rutile GeO2 (P42/mnm) with Ta on 6.25% of the Ge sites (2.2×10²¹ cm⁻³) (periodic array of neutral dopants, at the undoped r2SCAN lattice, no spin-orbit coupling) was studied in HSE06 on r²SCAN geometries (remark: not checked against measurements), where its Ta contribution to the conduction band minimum equals 0.9 % and its conduction band edge spin splitting (minority minus majority) equals 0.014 eV.